Simulation summary

Task: estimate the r2SCAN+D3(BJ) result for Al4PAs3 (space group #25) (remark: doubtful).
Answer: harmonic average of the effective mass of holes over crystal directions 0.291 m_0

Q: What does DFT-LDA give for YScAl2N4 (space group #25)?
A: The harmonic average of the effective mass of holes over crystal directions is 0.423 m_0.

Task: estimate the r2SCAN meta-GGA result for Ga5PAs4 (space group R3m) (+1.5% biaxial strain in the (0001) plane, other dimensions held).
Answer: harmonic average of the effective mass of holes over crystal directions 0.144 m_0, elastic strain energy 5.464 meV/atom and avg. in-plane stress (+ = tension) 2.686 GPa

Task: estimate the DFT (PBE) result for WMoS2Se2 (space group #187).
Answer: harmonic average of the effective mass of holes over crystal directions 0.817 m_0

Task: estimate the DFT-LDA result for Sc3Ga2Al3N8 (space group #8).
Answer: harmonic average of the effective mass of holes over crystal directions 0.480 m_0

Task: estimate the PBEsol+D3 result for α-BeCl2 (+3.6% biaxial strain in the (001) plane, other dimensions held).
Answer: harmonic average of the effective mass of holes over crystal directions 3.466 m_0

Task: estimate the DFT (PBEsol) result for Bi2ScAlO6 (space group #123) (at 3 GPa) (remark: doubtful).
Answer: harmonic average of the effective mass of holes over crystal directions 1.496 m_0

Q: What does DFT (PBE) give for In4Ga3AlN8 (space group #6)?
A: The harmonic average of the effective mass of holes over crystal directions is 0.224 m_0.